Ga₂AlN₃ (space group P3m1), +3% biaxial strain in the (0001) plane / DFT-PBEsol / volume 12 Å³ per atom